Computed values

compound, symmetry, case, theory, DOS near E_F (about ±0.2 eV) [states/eV per atom]
CaMgYZn(1 1 0) surface, F-43m, 10.4 Å thick film, DFT (PBEsol), 0.849